- TlPaO3 (Pm-3m, no. 221), (310) surface plane: r²SCAN+rVV10 surface energy γ 1.1 J/m^2
- KSc3O5 (Pnma, no. 62), (103) surface plane: r²SCAN+rVV10 surface energy γ 1.0 J/m^2